{"formula": "Zr4TiSiSb2", "sg": "I4/mcm", "case": "(110)-oriented surface", "xc": "r²SCAN", "specific surface energy [J/m^2]": 1.4}
{"formula": "PaSc2Fe", "sg": "Cmcm", "case": "(001)-oriented surface, NM calculation", "xc": "r²SCAN", "specific surface energy [J/m^2]": 1.3}
{"formula": "Hf3TaRu4", "sg": "P4/mmm", "case": "(104)-oriented surface", "xc": "r²SCAN", "specific surface energy [J/m^2]": 2.3}
{"formula": "Al2SbP", "sg": "I-42d", "case": "(102)-oriented surface", "xc": "r²SCAN", "specific surface energy [J/m^2]": 0.8}
{"formula": "TaW7", "sg": "P4/mmm", "case": "(101)-oriented surface", "xc": "r2SCAN+rVV10", "specific surface energy [J/m^2]": 4.2}
{"formula": "Ba3AlP3", "sg": "Cmce", "case": "(100)-oriented surface", "xc": "r2SCAN+rVV10", "specific surface energy [J/m^2]": 0.5}
{"formula": "Nb4W2Mo3", "sg": "P-3m1", "case": "(0001)-oriented surface", "xc": "r²SCAN", "specific surface energy [J/m^2]": 3.0}
{"formula": "orthorhombic MgGeN2", "sg": "Pna21", "case": "(110) surface", "xc": "PBEsol", "remark": "may be polar", "specific surface energy [J/m^2]": 2.0}